Simulation summary

Formula	Space group	Case	Functional	Computed energy gap [eV]	lab value
MnPt2PdCo2	P4mm	-	r2SCAN+rVV10	0.0	-
Mo2CuCo5	Amm2	-	revTPSS	0.0	-
α-WO3	P4/nmm	[001]–[100] shear strain: +0.75%	GAM	0.6	unstrained WO3 (P21/c): band gap 2.75 eV (crystalline)
ZnGaSnBi3	Imm2	-	HISS	0.0	-